When oxidation by aqueous HO2⁻ of the Ge–Ge bond in germanium modeled as a GeH(GeH3)F–GeH3 cluster (explicit solvation by 3 extra waters, 1 molar etchant, oxidation in more than one elementary step) is calculated with ωB97M-V/C-PCM//B3LYP-D4 (remark: this method missed its lab check; no saddle was found, so a constrained structure stands in for it; in ωB97M-V/SMD it lies below a neighboring minimum, so is no barrier from that side), the G(TS1) − G(separated reactants) for Ge–O formation at 25 °C is 24.2 kJ/mol.
When the reaction In(acac)* + F* + Hacac(g) → In(acac)2* + HF(g) at a top In atom (originally bonded to 3 O and 3 F) on fluorinated bixbyite In2O3(111), with 3.4 F per nm² (1.78 nm² cell) is calculated with ωB97M-V//r²SCAN+rVV10 (remark: not checked against measurements; a state may be metastable), the ligand uptake energy (negative = exothermic) is 0.08 eV.